Simulation summary

Compound & Symmetry & Theory & Bulk modulus [GPa] \\
\hline
MoGaGe & Fdd2 & r2SCAN meta-GGA & 173 \\
Heusler Co2GeMn & - & r2SCAN meta-GGA & 212 \\
HfSe5 & Cmcm & r2SCAN meta-GGA & 22 \\
Ca4P6Pd5Pt & Immm & r2SCAN meta-GGA & 111 \\